{"compound": "LaAlGe (lanthanum aluminum germanide)", "space_group": "P6/mmm, no. 191", "method": "MS2", "density of states within about 0.2 eV of the Fermi level [states/eV per atom]": 0.312}
{"compound": "SrRhNiGa2", "space_group": "I-4m2", "method": "r2SCAN meta-GGA", "density of states within about 0.2 eV of the Fermi level [states/eV per atom]": 0.366, "Drude plasma energy (mean over directions) [eV]": 4.166, "Drude plasma energy (in the basal plane) [eV]": 3.595, "Drude plasma energy (along c) [eV]": 5.120, "resistivity times mean free path, ρλ (mean over directions) [10⁻¹⁶ Ω m²]": 19.12, "resistivity times mean free path, ρλ (in the basal plane) [10⁻¹⁶ Ω m²]": 24.14}
{"compound": "MoPt2", "space_group": "Immm", "system": "-1% uniaxial strain along [010]", "method": "r2SCAN meta-GGA", "density of states within about 0.2 eV of the Fermi level [states/eV per atom]": 0.601, "mean Fermi velocity [10⁵ m/s]": 5.381, "energy relative to the unstrained cell [meV/atom]": 1.267, "uniaxial stress, positive in tension [GPa]": -2.662}
{"compound": "AlCuNiPd", "space_group": "I-4m2, no. 119", "method": "HSE12", "density of states within about 0.2 eV of the Fermi level [states/eV per atom]": 0.185, "mean Fermi velocity [10⁵ m/s]": 12.28}
{"compound": "Hf3TaPd2", "space_group": "P4mm", "system": "on the lattice of Hf3ZrPd2", "method": "GGA-PBEsol", "density of states within about 0.2 eV of the Fermi level [states/eV per atom]": 0.650, "Drude plasma energy (mean over directions) [eV]": 3.658, "Drude plasma energy (in the basal plane) [eV]": 4.062, "Drude plasma energy (along c) [eV]": 2.671, "resistivity times mean free path, ρλ (mean over directions) [10⁻¹⁶ Ω m²]": 16.02, "resistivity times mean free path, ρλ (in the basal plane) [10⁻¹⁶ Ω m²]": 12.70}
{"compound": "MoSe6SnTa", "space_group": "P3m1, no. 156", "method": "optB88-vdW", "density of states within about 0.2 eV of the Fermi level [states/eV per atom]": 0.468}
{"compound": "Al2Co4InMn", "space_group": "Pmmm, no. 47", "method": "HLE17", "density of states within about 0.2 eV of the Fermi level [states/eV per atom]": 0.476, "spin polarisation near the Fermi level [%]": 3.42, "largest spin moment on one atom [μB]": 3.625}
{"compound": "NiSe2 (nickel diselenide)", "space_group": "P-3m1, no. 164", "system": "(0001) in-plane biaxial strain of -1.2%", "method": "DFT-LDA", "density of states within about 0.2 eV of the Fermi level [states/eV per atom]": 0.508, "mean Fermi velocity [10⁵ m/s]": 4.974}
{"compound": "SnSiP2", "space_group": "I-42d", "method": "HSE06 hybrid DFT", "density of states within about 0.2 eV of the Fermi level [states/eV per atom]": 0.038}
{"compound": "ordered AuBr1.5Cl0.5", "space_group": "Pm, no. 6", "method": "r2SCAN+D3(BJ)", "density of states within about 0.2 eV of the Fermi level [states/eV per atom]": 0.737, "shear modulus (Hill average) [GPa]": 5.28, "Young's modulus (Hill average) [GPa]": 14.49, "Poisson's ratio (Hill average)": 0.372}
{"compound": "Ga2MnSn6", "space_group": "P-62m, no. 189", "method": "r2SCAN meta-GGA", "remark": "not the ground state", "density of states within about 0.2 eV of the Fermi level [states/eV per atom]": 0.531, "largest spin moment on one atom [μB]": 3.709}
{"compound": "Au2IrMg3", "space_group": "P4/mmm, no. 123", "method": "DFT-LDA", "density of states within about 0.2 eV of the Fermi level [states/eV per atom]": 0.281}